Calculated properties

When Ti5CuSn2 (I4/mcm) is calculated with GGA-PBEsol, the shear modulus of elasticity is 49 GPa and the E is 129 GPa.